Simulation summary

| Crystal | Space group | Case | Theory | Remark | m$_{h}$* (harmonic average over directions) [mₑ] |
|---|---|---|---|---|---|
| Na$_{5}$Sr$_{2}$As$_{3}$ | I4/mmm | - | rSCAN | - | 0.796 |
| YTlBr4 | Cmmm | - | PBEsol | - | 0.582 |
| ZrGeSi2O8 | C2 | -3% biaxial strain in the (100) plane | GLLB-SC | - | 3.475 |
| Ga$_{2}$AlAs$_{3}$ | Imm2 | -2% isotropic strain within the (001) plane | revPBE | - | 0.152 |
| Rb$_{2}$SnF$_{6}$ | P$\bar{3}$ | under +1.8% shear between [0001] and [1$\bar{1}$00] | LDA | doubtful | 5.726 |
| In3GaSe4 | P3m1 | +0.75% uniaxial strain along [1-100] | PBE+D3(BJ) | doubtful: the gap is so narrow that the bands may be inverted | 0.107 |
| TiSiN$_{2}$O | Cm | - | PBEsol | - | 1.535 |
| CuNbO$_{3}$ | R$\bar{3}$c | - | PBE | doubtful | 2.521 |